DFT results

An added S atom (bonded to 3 Al at 2.23 to 2.25 Å; 0.7 Å into the Al0.25Ga0.75N from the interface at the N face (000-1) of Al0.25Ga0.75N) at an N dangling bond (backed by three Al) with S in place of the N (charge 0; 0.7 Å into the Al0.25Ga0.75N from the interface at the N face (000-1) of Al0.25Ga0.75N) in a stack of Al₂O₃/Al₀.₂₅Ga₀.₇₅N(0001) was studied in HSE06 hybrid DFT (remark: one small model of the interface; the glass has partly ordered), where its intrinsic-atomic-orbital (IAO) charge of S (ground state) equals -0.32 e.